Calculated properties

According to rev-vdW-DF2, SiMe(OMe)3 adsorbed on bare Cu(111) (intact molecule, surface coverage 1.14 nm^-2) has a shortest O-Cu bond length between adsorbate and surface of 2.36 angstrom.